Computed values

1. the gas-phase dissociation Ni(OH)⁻ → Ni⁻ + OH: ωB97M-V//ωB97X-D3(BJ) (remark: not checked against measurements; the double hybrid and the other functionals disagree; a ground state's spin is unsure) dissociation energy at 0 K 3.36 eV